DFT results

formula  space group  case  theory  remark  result
amorphous In-Ga-Zn oxide (In:Ga:Zn = 1:1:4)  -  O atom (bonded to 1 Ga and 2 Zn at 1.79 to 1.95 Å), defect-free, quenched sample 4  r²SCAN with semicore states  such values missed their lab check; a learned potential made the glass; the sign means little, as η is near 1  ¹⁷O quadrupolar coupling constant C_Q 3.78 MHz
titanium silicide (TiSi2)  No. 70  titanium self-interstitial (Ti_i), Ti-Si split interstitial on the Si site, lowest-energy configuration found, axes set so that a < b < c  PBEsol + dilute-defect thermodynamics with r²SCAN vibrations  not checked against measurements  log10 of the equilibrium defect site fraction (per lattice site) at 400 °C, on-stoichiometry -28.6; log10 of the equilibrium defect concentration per lattice site at 400 °C with 0.2 at.% excess Si -38.9; log10 of the equilibrium defect concentration per lattice site at 400 °C with 0.2 at.% excess Ti -18.8
low quartz (SiO2)  -  nitrogen–copper defect pair (N_O–Cu_i), charge +2, spin 1, about C1 symmetry, nucleus: O with 2 Si at 1.68 Å and 1 Cu at 1.91 Å, 3.75 Å from the atom with the most spin  r²SCAN on HSE06 geometries  in a test radical the isotropic part was over 25% off the all-electron value  a_iso(¹⁷O) -8.65 MHz; ¹⁷O anisotropic HFCC A_aniso (A∥ = A_iso + 2A_aniso) -4.18 MHz
short-circuited Mo(110)/wurtzite Al0.67Sc0.33N(0001)/Mo(110) capacitor  -  8 cation planes thick, ordered alloy with zigzag chains of the rarer cation, bcc Mo strained to fit the film, abrupt single-domain model, with 2/3 N added for each outermost cation at its top interface, polarized away from the top interface  PBEsol on r²SCAN+rVV10 geometries  not checked against measurements; an electrode reconstructed  change in electron barrier height at the top interface relative to the stoichiometric interface 0.64 eV
gas-phase reaction Zn(acac)2(PMe3) → Zn(acac)2 + PMe3  -  acac: acetylacetonato  r²SCAN-D4//PBE0-D3(BJ)  not checked against measurements  reaction enthalpy for bond cleavage at 298 K 45.3 kJ mol⁻¹
elementary step AlHCl2* → AlCl2* + H* at the Al/Ni-terminated (110) surface of NiAl  -  -  r²SCAN+rVV10//rev-vdW-DF2  the same calculation in rev-vdW-DF2 missed its lab check  reaction barrier measured from the adsorbed reactant 0.06 eV; saddle-point energy with respect to the gaseous reactant -2.19 eV
gas-phase reaction Hf(CH3O)3Cp + cyclo[NHSiH2NHSiH2] → Hf(cyclo[NSiH2NHSiH2])(CH3O)3 + CpH  -  second reactant: a molecular model of a silazane ring of two Si; surface modeled: silicon nitride  r²SCAN-D4//ωB97X-D3(BJ)  not checked against measurements; a structure keeps a stray imaginary mode  ΔH_r(T = 298 K) 48.1 kJ mol⁻¹
amorphous ternary oxide containing gallium and zinc in a mole ratio of 1 to 2  -  Ga atom (neighbours O at 1.84, 1.85, 1.88 and 1.95 Å; nearest metal Zn at 2.81 Å; 2.1 Å from the defect) at an O vacancy holding one H (charge 0; as H on metal; the missing O was bonded to 3 Ga; nearest metals Ga at 1.7 Å, Ga at 1.9 Å, Ga at 2.1 Å, Zn at 2.6 Å and Zn at 3.4 Å)  LAK on r²SCAN geometries  a learned potential made the glass; it may ionize in a larger cell; this form is never the stable one in HSE06  s-orbital spin population in the atom's PAW sphere 0.009 electrons; α minus β p-electron population in the atom's PAW sphere 0.013 electrons; local d spin magnetization in the PAW sphere 0.009 electrons
monoclinic HfO2  -  iron dopant on a hafnium site (Fe_Hf), N↑ − N↓ equivalent to 5 μB at q = -1 and 4 μB at q = -2  DFT (r2SCAN)  such values missed their lab check  spectral width of the emission at T = 0 K (e⁻ capture, initial q = -1) 0.51 eV
O_i defect in amorphous In-Zn oxide, cation ratio In:Zn = 1:2  -  at a site where it rests at charge 0 as a peroxide ion, with O bonded to Zn at 2.00 Å, Zn at 2.07 Å, In at 2.24 Å, and O bonded to In at 2.19 Å, In at 2.51 Å, Fermi level at the conduction band minimum, against ½O2  DD-PBE0  a learned potential made the glass; not checked against measurements, and a related check on crystals missed; one site in one model  energy required to form the defect in charge state 0 0.60 eV; energy required to form the defect in charge state -2 -1.50 eV
platinum nickel germanide (Pt2NiGe)  No. 69  r2SCAN-relaxed structure, a < b < c  hybrid DFT (HSE06)  -  Sharvin conductance per unit area through the (001) plane 0.153 ×10¹⁵ S/m²; Sharvin conductance per unit area through the (100) plane 0.124 ×10¹⁵ S/m²; Sharvin conductance per unit area through the (010) plane 0.155 ×10¹⁵ S/m²; Sharvin conductance per unit area through the (110) plane 0.153 ×10¹⁵ S/m²; Sharvin conductance per unit area through the (101) plane 0.148 ×10¹⁵ S/m²; Sharvin conductance per unit area through the (011) plane 0.159 ×10¹⁵ S/m²
gallium arsenide (GaAs)  No. 216  As_Ga at the Ga core of the 90° Shockley partial dislocation, Burgers vector 1/6⟨112⟩, line along ⟨110⟩, glide plane (111), core structure: glide set, with the double-period reconstruction, one defect per 16.0 Å of line  DFT (r2SCAN)  -  As nearest-neighbour distance at the dislocation core (q = +2) 2.46 Å; Löwdin Q(As), core site, charge state +2 0.18 e; distance from the dislocation core center to the most stable site, q = +2 3.0 Å; percentage excess in Voronoi volume, in the pristine core, at its preferred site in charge state +2 2.7 %
threefold-coordinated Ga atom with one dangling bond and three N neighbours, near the interface between Al2SiO5 and GaN(0001)  -  0.9 Å into the GaN from interface 1, the Ga face, (0001), of GaN against Al2SiO5, total charge 0, reaction: Ga• + HF → Ga-F + H  HSE06 + transition-state theory with a kT/h prefactor  one path at one site in one model; not checked against measurements  log10 of the reverse-reaction rate per second with zero-point vibrational energy correction, 125 °C 5.0; log10 of the reverse-reaction rate per second with zero-point vibrational energy correction, 400 °C 8.5
bare Ru(0001)  -  reaction [C2H5O]* + Ru(dmbd)(CO)3 → [C2H5O]Ru(dmbd)(CO)2* + CO (Ru(dmbd)(CO)3 = tricarbonyl(2,3-dimethylbutadiene)ruthenium) at a full inhibitor layer of ethanol (bound by EtOH → C2H5O* + ½ H2; 5.7 per nm²), 1.57 nm² cell  r²SCAN+rVV10  not checked against measurements; other bonds change too; the separated products may be too high  E(separated products) − E(separated reactants) 0.82 eV
wurtzite GaN with Lu on 16.7% of the cation sites  -  stress-free, one quasi-random Ga40Lu8N48 cell  DFT-PBEsol  not checked against measurements  a-axis lattice parameter 3.269 Å; c-axis lattice parameter 5.238 Å
amorphous In-Ga-Zn-O (In:Ga:Zn = 1:3:6)  -  O atom (bonded to 1 Ga and 3 Zn at 1.90 to 2.22 Å), melt-quench model no. 4, without defects  DFT (r2SCAN)  such values missed their lab check; a learned potential made the glass  ¹⁷O quadrupolar coupling constant C_Q -2.68 MHz; η (EFG) 0.67
SiClI2* → SiI2* + Cl* on the Si-terminated CoSi2(111) surface  -  -  RPBE//rev-vdW-DF2  not checked against measurements  Δ_rE for separately adsorbed species -0.03 eV
amorphous In-Ga-Zn-O (In:Ga:Zn = 1:2:1)  -  In atom (neighbours O at 2.16, 2.20, 2.21, 2.24, 2.32 and 2.34 Å; nearest metal Ga at 3.06 Å; 2.68 Å from the defect) at an O vacancy holding one H (charge 0; as H on metal; the missing O was bonded to 1 In and 2 Ga; nearest metals In at 1.7 Å, Ga at 1.8 Å, In at 2.7 Å, Ga at 2.8 Å and Ga at 3.3 Å)  HSE06 on r²SCAN geometries  a learned potential made the glass; it may ionize in a larger cell; this form is never the stable one in HSE06  s-orbital spin population in the atom's PAW sphere 0.005 electrons; α minus β p-electron population in the atom's PAW sphere 0.000 electrons; local d spin magnetization in the PAW sphere 0.000 electrons
SiHF3* → SiHF2* + F* step on the Ni-terminated δ-Ni2Si(100) slab (axes b < a < c)  -  -  harmonic transition-state theory on optB88-vdW//rev-vdW-DF2  the same calculation in rev-vdW-DF2 missed its lab check on barriers; it probably has a faster way to split  log10 of the forward rate coefficient in s⁻¹ at 200 °C 4.5; log10 of the forward rate coefficient in s⁻¹ at 300 °C 6.0; log10 of the forward rate coefficient in s⁻¹ at 400 °C 7.0; log10 of the site-normalized backward rate constant in s⁻¹ at unit coverages, 300 °C 7.5; log10 of the probability of reaction per surface impingement from the gas at 300 °C -1.9
InGaZnO4 (amorphous, quench rate = 270 K/ps)  -  O atom (bonded to 1 In, 1 Ga and 2 Zn; 2.48 Å from the defect) at interstitial H (charge -1; as a hydroxyl; nearest metals Zn at 2.4 Å, Zn at 2.5 Å, Ga at 2.5 Å, Zn at 2.9 Å and Zn at 3.1 Å)  DFT (r2SCAN)  such values missed their lab check; a learned potential made the glass; metals trap two of the electrons, and in HSE06 such forms are almost never as stable as charge +1  ¹⁷O quadrupolar coupling constant C_Q 2.49 MHz; η (EFG) 0.41
Zr2Al2O7 in non-crystalline form  -  reaction Al-O + HF → Al-F + H-O of one molecule with one Al-O bond, for one 1.84 Å Al–O bond chosen for a low-energy transition state, attacked Al bonded to 5 O, leaving O bonded to 2 Al and 1 Zr at 99° and 106° to that bond  r²SCAN+rVV10  a learned potential made the glass; other bonds change too; the molecule falls apart with no barrier; the attacked bond doesn't fully break  ΔZPE of reaction (vs. free molecule + bare glass) 0.12 eV
bare Mo(110)  -  ordered monolayer of the phosphonic acid C12H27O3P (R-PO(OH)2 → RPO3* + H2, R = dodecyl)  BEEF-vdW on rev-vdW-DF2 geometries  not checked against measurements; a small difference, which magnifies errors  reaction energy ΔE_r per molecule inserted into the monolayer (from 3.58 to 4.09 molecules/nm², negative if downhill) -2.2 eV; reaction energy ΔE_r per molecule inserted into the monolayer (from 4.09 to 4.77 molecules/nm², negative if downhill) -3.0 eV
Pca2₁ Hf0.5Zr0.5O2 with 6.25% Ce on the cation sites  -  (111) film, 0% biaxial strain, Hf15Zr15Ce2O64 SQS cell, homogeneous polarization switching via Pbcm with O crossing the cation planes  r²SCAN+rVV10  this method missed its lab check; real films switch at far lower fields  intrinsic coercive field for forward switching, from the steepest slope of the energy path 15.3 MV/cm; backward intrinsic coercive field (maximum-slope estimate from the switching path) 15.5 MV/cm
elementary step Al(CH3)F* + * → AlF* + CH3* on Al-terminated Al3Ti(110)  -  -  harmonic transition-state theory on optB88-vdW//rev-vdW-DF2  the same calculation in rev-vdW-DF2 missed its lab check on barriers  log10 of the forward rate coefficient in s⁻¹ at 200 °C 6.8; log10 of the forward rate coefficient in s⁻¹ at 300 °C 7.8; log10 of the forward rate coefficient in s⁻¹ at 400 °C 8.5; log10 of the site-normalized backward rate constant in s⁻¹ at unit coverages, 300 °C 12.4
MeCN adsorbed on bare Cu(111)  -  coverage 1.14 per nm², intact  r²SCAN+rVV10  -  total Bader charge summed over the adsorbate atoms, net of nuclear charge -0.01 e; adsorbate-induced work-function shift, Δφ -1.58 eV
the reaction 3 RhF6(g) + 17/6 Si3H8(g) → Rh3Si4(s) + 9/2 SiF4(g) + 34/3 H2(g)  -  -  ωB97M(2) with measured sublimation enthalpies and rev-vdW-DF2's formation energy of the solid  the same calculation in ωB97M-V missed its lab check  ΔH(298 K) of reaction -59.81 eV
orthorhombic antipolar Hf0.5Zr0.5O2 (space group No. 61, Pbca) containing magnesium on 3.12% of its cation sites and charge-balancing oxygen vacancies on 1.56% of its O sites  -  film constrained in plane to the (111) net of the polar phase, biaxially strained by -3%, own lowest-energy orientation, alloy modeled by one Zr16Hf15MgO63 SQS  r²SCAN+rVV10  -  crystal volume per cation-sublattice site 32.27 Å³; mean in-plane stress (tensile positive) -11.7 GPa
amorphous ternary oxide containing indium and gallium in a mole ratio of 3 to 1  -  O atom (bonded to 3 In; to 4 In without the defect; 3.36 Å from the defect) at interstitial H (charge +1; as a hydroxyl; nearest metals In at 2.5 Å, In at 2.7 Å, In at 2.7 Å, Ga at 2.8 Å and Ga at 2.9 Å)  DFT (r2SCAN)  such values missed their lab check; a learned potential made the glass; includes a lasting rearrangement of the glass  ¹⁷O quadrupolar coupling constant C_Q 7.24 MHz; η (EFG) 0.21
NH2/NH-terminated amorphous Si3N4 (4.3 NH2/nm², 4.3 NH/nm²)  -  reaction N-H* + Hf(NMe2)4 → N-Hf(NMe2)3* + HNMe2 (Hf(NMe2)4 = tetrakis(dimethylamido)hafnium) at a full inhibitor layer of butyltrihydroxysilane (bound by Si(nBu)(OH)3 + NH2* → SiC4H11O3* + NH3; 3.4 per nm²), less one molecule per cell,, 10 Pa gas pressure, 1.16 nm² cell  transition-state theory on optB88-vdW//r²SCAN+rVV10  not checked against measurements; an unconfirmed saddle; its edge-sharing tetrahedra may be unusually reactive; one patch of a glass that a learned potential made; the reference layer relaxed to a lower form; the slab has a lower form; with estimated vibrations  base-10 logarithm of the unimolecular rate constant from the adsorbed state in s⁻¹ at 250 °C -6.9
Rb-Au compound Rb3Au7  No. 65  r²SCAN geometry, a < c < b setting  DFT (r2SCAN)  -  resistivity–mean free path product for transport along a, constant-λ approximation 63.8 ×10⁻¹⁶ Ω m²; product of bulk resistivity and electron mean free path for current along b, with constant mean free path 51.9 ×10⁻¹⁶ Ω m²; resistivity–mean free path product for transport along c, constant-λ approximation 19.6 ×10⁻¹⁶ Ω m²; ρ_0λ from the directionally averaged conductivity in the constant-mean-free-path approximation 34.9 ×10⁻¹⁶ Ω m²
bare TiN(100)  -  reaction Ru(dmbd)(CO)3 → Ru(dmbd)(CO)2* + CO* (dissociative adsorption; dmbd = 2,3-dimethylbutadiene), 1.16 nm² cell  rev-vdW-DF2//r²SCAN+rVV10  r2SCAN+rVV10 missed its lab check on barriers  activation barrier from the adsorbed state 0.70 eV; transition-state energy relative to the separated reactants -0.56 eV; E_a,overall (largest energy increase from any state to a later one) 0.70 eV
gaseous SnH3I  -  name: trihydridoiodotin  CCSD(T)//ωB97X-D3(BJ)  not checked against measurements; probably a little low, as the bonds to iodine come out too short  first VDE of the corresponding monoanion 2.04 eV